MgCd5S4Te2 (space group P1) by DFT (LDA) -> calculated direct gap Eg,dir 0.534 eV